r²SCAN+rVV10 gives a free-standing (-111) film of 6 cation layers cut from monoclinic (P21/c) Hf0.5Zr0.5O2 (Hf and Zr in alternate planes, bare, doped with 1 Ba for Hf and 1 O vacancy per 44 Å² cell, dopants in the middle layers) (remark: not checked against measurements) a ΔE$_{sol}$ per Ba, B1 BaO → m-HfO$_2$ of 1.937 eV per Ba and a magnitude of the change in the vacuum-level step ΔE$_{vac}$ due to doping of 0.27 eV.